Q: What does GGA-PBE give for the L12 Ni3In (111) surface (film thickness 8.6 Å)?
A: The surface energy is 1.2 J/m2.

Q: What does PET-MAD-S 1.6 (machine-learned potential) give for the Pb2SSe (110) surface (P4/mmm) (film thickness 6.0 Å)?
A: The surface energy is 0.1 J/m2.

Task: estimate the r²SCAN+D3(BJ) result for the In5N2P3 (11-20) surface (R3m) (film thickness 7.8 Å) (remark: doubtful: it includes the strain energy of another functional's geometry).
Answer: surface energy 0.7 J/m2

Task: estimate the GGA-PBE result for the ZrNbZn2 (010) surface (Amm2) (film thickness 7.9 Å).
Answer: surface energy 1.6 J/m2

Q: What does PW91 give for the (001) surface of NiAl2 (Immm) (12.0 Å film) (remark: doubtful: it includes the strain energy of another functional's geometry)?
A: The surface energy is 1.5 J/m2.

Q: What does DFT-LDA give for the yttrium monoaluminate (11-20) surface (R-3c) (film thickness 10.6 Å) (remark: doubtful: it includes the strain energy of another functional's geometry)?
A: The surface energy is 1.8 J/m2.

Q: What does GGA-PBEsol give for the CoCuO4 (100) surface (Cmmm) (film thickness 6.0 Å)?
A: The surface energy is 0.9 J/m2.

Task: estimate the GGA-PBE result for the hafnium titanate (110) surface (Pmc2_1) (film thickness 3.6 Å) (remark: doubtful: it includes the strain energy of another functional's geometry).
Answer: surface energy 0.4 J/m2